Computed values

Q: What does r2SCAN give for Ag1 Au1 Cl6 (#149) (+2.25% biaxial strain in the (0001) plane)?
A: The volume per atom is 24.2 Å³ per atom.

Q: What does r2SCAN give for VPd6In (P4/mmm)?
A: The transverse sound velocity vt of the polycrystalline aggregate is 2.436 km s⁻¹ and the Debye temperature from elastic wave velocities is 328.1 K.

Task: estimate the HSE06 result for As2 Ba1 In4 (#12) (remark: doubtful: it includes the strain energy of another functional's geometry).
Answer: formation energy from the elements -0.34 eV atom⁻¹

Q: What does PBEsol give for Al3 Ni1 Pt2 (#115) (at 4 GPa)?
A: The volume per atom is 15.9 Å³ per atom.

Task: estimate the HSE06 result for VSn3S7Se (P3m1).
Answer: maximum spin magnetic moment on a single atom 1.254 μ_B

Q: What does r2SCAN give for SnGe4Se5 (Immm)?
A: The a-axis lattice constant is 4.019 angstrom, the b-axis lattice constant is 5.711 angstrom, the lattice parameter c is 20.23 angstrom, the mass per unit volume is 5.753 g/cm^3, the ⟨dNN⟩ is 2.788 angstrom and the shortest Se–neighbor distance in the first coordination shell is 2.763 angstrom.

Q: What does MACE-MPA-0 (machine-learned potential) give for C1 La2 Mg2 Sb2 (#139)?
A: The formation energy from the elements is -0.67 eV atom⁻¹.

Q: What does BEEF-vdW give for Ge6 Pb1 Si5 (#156) (at 1 GPa)?
A: The density of states within about 0.4 eV of the Fermi energy is 0.172 states/eV per atom.

Task: estimate the rVV10 result for C6H8Cl6Cu2N4 (#2) (-2.4% biaxial strain in the (001) plane) (remark: not the ground state).
Answer: magnetic moment 0.08 μ_B/atom

Q: What does AM05 give for Al2 Mn1 O6 Ti1 (#146) (-1% biaxial strain in the (0001) plane) (remark: not the ground state)?
A: The magnetic moment is 0.50 μ_B/atom.

Task: estimate the PBEsol result for wurtz-stannite AgCd2GaS4 (-1.2% uniaxial strain along [001]).
Answer: hole eff. mass (directional harmonic avg.) 0.375 m_e, strain energy per atom 0.871 meV/atom and uniaxial stress (tension positive) -0.918 GPa

Q: What does r2SCAN-L give for Ge3 Hf3 Ni1 Pt2 (#156)?
A: The hole eff. mass (directional harmonic avg.) is 0.414 m_e.

Q: What does DD-r2SCANH give for C6H28N6S6Sn2 (P-1)?
A: The computed direct gap Eg,dir is 5.190 eV.

Task: estimate the LDA result for Bi1 In1 Se2 (#160) (+1.5% uniaxial strain along [1-100]) (remark: doubtful: the k-points may have missed a band edge, or a crossing of bands).
Answer: computed direct gap Eg,dir 0.510 eV

Task: estimate the HSE03 result for V3Co (Pm-3n) (+1% uniaxial strain along [110]).
Answer: computed band gap 0.00 eV

Task: estimate the r2SCAN+rVV10 result for S1 Se7 Sn3 Ti1 (#8).
Answer: Ti-site bond length averaged over the 6 nearest neighbours 2.568 angstrom

Q: What does PET-MAD-S 1.6 (machine-learned potential) give for Bi6 Se5 (#12)?
A: The isotropic shear modulus μ (Hill approximation) is 12.99 GPa, the polycrystalline Young's modulus (Hill) is 34.57 GPa, the νH is 0.331, the polycrystalline longitudinal sound velocity is 2.488 km s⁻¹, the transverse sound velocity vt of the polycrystalline aggregate is 1.250 km s⁻¹ and the Debye temperature from elastic wave velocities is 134.4 K.

Q: What does PBEsol give for MnSn2 (manganese distannide) (#140) (spins parallel)?
A: The density of states within about 0.4 eV of the Fermi energy is 0.616 states/eV per atom, the spin polarization near the Fermi level is -26.14 % and the maximum spin magnetic moment on a single atom is 2.175 μ_B.
As measured, MnSn2 (tetragonal, I4/mcm) has an ordered moment of 2.3 μB (for Mn, neutron diffraction).

Task: estimate the PET-OMAD-S (machine-learned potential) result for Ge1 Pt1 Ti1 (#129) (remark: without LO-TO splitting).
Answer: ω_max(Γ) 305 cm^-1

Task: estimate the r2SCAN result for Zr2TiCo3Cu6 (Fmmm) (-1.6% biaxial strain in the (001) plane).
Answer: a-axis lattice constant 4.936 angstrom, b-axis lattice constant 8.089 angstrom, lattice parameter c 15.42 angstrom, mass per unit volume 8.504 g/cm^3, ⟨dNN⟩ 2.466 angstrom and shortest Ti–neighbor distance in the first coordination shell 2.468 angstrom

Q: What does RS-DDH give for Ge2 O6 Ti1 (#162)?
A: The computed direct gap Eg,dir is 4.191 eV.

Q: What does LDA give for Cl12 Ni1 Ta2 (#2) (-3.6% uniaxial strain along [100], other dimensions held)?
A: The magnetic moment is 0.13 μ_B/atom.

Task: estimate the optB86b-vdW result for Ba1 Ge3 O4 (#190).
Answer: computed band gap 2.18 eV

Task: estimate the MS0 result for Al1 Cr3 N2 (#194).
Answer: computed band gap 0.00 eV

Task: estimate the LDA result for Ag1 Al1 Cd1 Te3 (#8) (remark: doubtful: it includes the strain energy of another functional's geometry).
Answer: formation energy from the elements -0.24 eV atom⁻¹

Task: estimate the PBEsol result for Al1 As2 Ga5 In2 P6 (#6).
Answer: volume per atom 22.1 Å³ per atom

Task: estimate the SCAN result for Zr3Pd3Al2Ga (Amm2) (Amm2 order with 33% unlike pairs).
Answer: density of states within about 0.4 eV of the Fermi energy 0.430 states/eV per atom

Task: estimate the PET-MAD-S 1.6 (machine-learned potential) result for Ca1 Hf1 K2 Se4 (#10).
Answer: min. optical phonon freq. at Γ (imag. as negative) 55.44 cm^-1

Q: What does PBEsol give for Bi2 Cu2 O4 S1 Se1 Ti1 (#63)?
A: The volume per atom is 14.4 Å³ per atom.

Task: estimate the PBEsol result for Al5 Co2 Ir2 Pt1 (#12).
Answer: volume per atom 12.9 Å³ per atom

Task: estimate the r2SCAN+rVV10 result for SbInPAs (R3m).
Answer: volume per atom 30.3 Å³ per atom

Task: estimate the AM05+U result for C2 Fe2 Y1 (#139).
Answer: density of states within about 0.2 eV of the Fermi energy 0.516 states/eV per atom